Computed values

An In atom (bonded to 5 O; 3.78 Å from the defect) at an O vacancy (charge 0; the missing O was bonded to 1 In and 2 Zn; nearest metals Zn at 1.9 Å, In at 1.9 Å, Zn at 2.3 Å, Ga at 2.8 Å and Ga at 3.0 Å) in InGaZnO$_4$ in the amorphous state was studied in r²SCAN (remark: such values missed their lab check, which had only other elements; a learned potential made the glass), where its C_Q (e²qQ/h) of ¹¹⁵In equals 215 MHz and its EFG asymmetry parameter η equals 0.62.